Computed values

HSE predicts that N on C's site next to interstitial N in 4H-SiC (space group P63mc) (on the quasi-cubic site of C, net spin 1 μB at charge +1 and 0 μB at charge 0, in a metastable form at charge 0) (remark: it has rearranged away from the named sites; the carrier changes its orbital on the way; such barriers missed their lab check, and real ones can be far lower) has a hole capture barrier from Marcus theory (initial charge state 0) of 0.05 eV.
PBEsol ΔSCF on r2SCAN+rVV10 geometries predicts that a surface Zr atom (bonded to 6 O and H; 1.3 Å below the adsorbate-free surface's top heavy atom) beside intact adsorbed SiH2Cl2 on hydroxyl-covered monoclinic ZrO2(-111) with a bridging OH density of 4.5 × 10¹⁴ cm⁻² (adsorption density 0.75 nm⁻²) (remark: its lab check passed, but had no case like this; its calibration, in a metal, may not carry over; at best metastable, as a reacted form is lower; a bond of the surface opens; less sure for a transition metal in a compound) has an E_B(Zr 3d5/2) (adsorbate-free surface E_vac = 0, calibrated to one experimental line) of 186.00 eV.
B3LYP-D4/C-PCM gives the intermediate in the aqueous oxidation of the Si-H bond of Si(SiH3)2(OH)-H (a cluster model of silicon) by H2O2 with HF (3 further explicit waters, etchant at 1 mol/L, its parts already together, multistep oxidation; at this point: adduct) a distance between the central Si and the leaving H of 1.491 Å.
r2SCAN+rVV10 gives a ferroelectric Pca2_1 Hf0.5Zr0.5O2(001) film sandwiched between Mo(110) electrodes under short-circuit conditions (8 cation planes thick, ordered alloy, bcc Mo strained to fit the film, single domain, polarization counted from cubic fluorite, with In in place of all the outermost cations and 1/2 O removed for each outermost cation at its top interface, polarized away from the top interface, at the interface that the polarization points toward) (remark: not checked against measurements; an interface reacted; the film reconstructed here) a N_contacts/A for O(film)–Mo(electrode) of 12.6 per nm², a closest O(film)···Mo(electrode) contact of 2.09 Å, an interatomic distance averaged over O(film)···Mo(electrode) contacts of 2.21 Å, a N_contacts/A for Hf(film)–Mo(electrode) of 12.6 per nm², a closest Hf(film)···Mo(electrode) contact of 2.82 Å and an interatomic distance averaged over Hf(film)···Mo(electrode) contacts of 3.30 Å.
r2SCAN+rVV10 predicts that polar o-Hf0.5Zr0.5O2 co-doped on the cation sublattice with Ge (3.12%) and Ce (3.12%) (stress-free, one Hf15Zr15GeCeO64 SQS, most favourable unconstrained ferroelectric reversal path identified in a cell of 32 f.u.) has a volume per cation at the transition state of 33.79 Å³ and a calculated VBM–CBM gap (at the transition state) of 2.5 eV.
LAK on r2SCAN geometries gives an O atom (bonded to 1 In, 1 Ga and 1 Zn; to 2 In, 1 Ga and 1 Zn without the defect; 1.81 Å from the defect) at an O vacancy holding two H (charge +2; as one H on metal and a hydroxyl; the missing O was bonded to 3 In and 1 Zn; nearest metals In at 2.2 Å, In at 2.4 Å, Zn at 2.5 Å, In at 3.1 Å and In at 3.2 Å) in non-crystalline In–Ga–Zn oxide with [In]:[Ga]:[Zn] = 1:3:6 (remark: such values missed their lab check; a learned potential made the glass) a C_Q(¹⁷O) of 3.32 MHz.
G0W0@ωB97X-D3(BJ)//ωB97X-D3(BJ) gives gaseous Ru(CO)(PH3) (name: carbonyl(phosphine)ruthenium) (remark: not checked against measurements; a ground state's spin is unsure) a negative of the energy of occupied level 13 relative to vacuum, counted from the highest, degenerate levels grouped of 21.6 eV and a negative of the energy of occupied level 14 relative to vacuum, counted from the highest, degenerate levels grouped of 33.6 eV.
B3LYP-D4/C-PCM gives the first transition state in the aqueous cleavage of the Si-H bond of Si(SiH3)3-H (a cluster model of silicon) by HF (6 further explicit waters, etchant at 1 mol/L, associative path; at this point: Si-F forms and 2 H transfers) a distance between the central Si and the leaving H of 1.498 Å, an imaginary frequency magnitude of 541 cm⁻¹, an incipient Si–F bond length of 1.921 Å and an angle of the bond being formed to the leaving-group bond of 85 degrees.
PBEsol on HSE06 geometries gives Al-site Pt (Pt_Al) in AlN (charge 0, spin 3/2, about C3v symmetry, nucleus: Al with 4 N at 1.87 to 1.89 Å, 3.1 Å from the atom with the most spin, mean of 3 alike) a ²⁷Al quadrupolar coupling constant of 2.65 MHz and a Voronoi atomic spin population ρ of 0.011 electrons.
PBEsol on rescaled r2SCAN geometries gives an isolated 1.19 nm thick (111) slab of cubic Au (space group Fm-3m) (5 layers of atoms, upper face decorated with ordered chlorine adatoms (6.8 nm⁻²), J ∥ [10-1], T = 300 K) (remark: not checked against measurements; the adsorbed atoms are so close that they probably repel and overlap) a ballistic electrical conductance per unit width with a rigid -0.2 eV shift of the Fermi level of 10.1 G₀/nm, a ballistic electrical conductance per unit width with a rigid -0.1 eV shift of the Fermi level of 10.5 G₀/nm, a ballistic electrical conductance per unit width with a rigid +0.1 eV shift of the Fermi level of 10.2 G₀/nm and a ballistic electrical conductance per unit width with a rigid +0.2 eV shift of the Fermi level of 9.96 G₀/nm.
r²SCAN gives the bcc W Σ13(510)[001] symmetric tilt GB with O solute (interstitial site, solute coverage 1.3 atoms/nm²) a min. O-W interatomic distance, d_min of 1.99 Å, a net atomic charge of the O solute from Bader analysis of -1.27 e and a grain boundary expansion relative to the clean boundary, measured along the boundary normal of 0.07 Å.
r2SCAN on HSE06 geometries gives the H–vacancy complex (H_i–V_B) in cubic BN (charge +1, spin 3/2, about C3v symmetry, nucleus: B with 4 N at 1.53 to 1.57 Å, 1.53 Å from the atom with the most spin, mean of 3 alike) (remark: a state with opposed spins is lower; not HSE06's ground state) a C_Q(¹¹B) of 0.36 MHz and a Voronoi atomic spin population ρ of -0.007 electrons.
r2SCAN+rVV10//rev-vdW-DF2 gives *HCOOH → *HCOO + *H on Mo(110) predosed with oxygen to 6.2 atoms nm⁻² (cell cross-section 1.12 nm^2) (remark: the same calculation in rev-vdW-DF2 missed its lab check on clean surfaces' barriers; the barrier may be too high, as the path starts above the reactants' lowest state) a transition-state energy relative to the adsorbed reactant of 0.69 eV.
optB86b-vdW on r2SCAN geometries predicts that interstitial Os in MoP (space group P-6m2) (remark: not checked against measurements) has a solution energy of Os relative to bulk Os of 6.61 eV.
HSE06-D3(BJ)//r2SCAN+rVV10 with a CCSD(T) cluster correction gives the reaction SnH4(g) + H* → SnH3* + H2(g) (exchange with a surface group; the two bonds swap partners) at a surface Ge atom on H-covered Ge(001)-2×1 (2.56 nm² cell) (remark: not checked against measurements) a transition-state energy relative to the adsorbed state of 2.02 eV, a transition state energy with respect to the isolated reactants of 1.67 eV, a reverse barrier from the adsorbed products of 2.45 eV and an energetic span of the reaction path, desorption included (largest rise from any state to a later one) of 2.02 eV.
rev-vdW-DF2//r2SCAN+rVV10 gives the reaction O(surface) + 2 HF(g) → 2 F(surface) + H2O(g) on TiO2-terminated (001) face of tetragonal SrTiO3, bare to begin with, after each of 2.5 O per nm² is replaced by 2 F (1.21 nm^2 surface supercell) (remark: not checked against measurements) a mean ΔE_rxn from zero up to this coverage of -2.29 eV and an incremental reaction energy, averaged from 0.8 per nm² up to this coverage of -2.27 eV.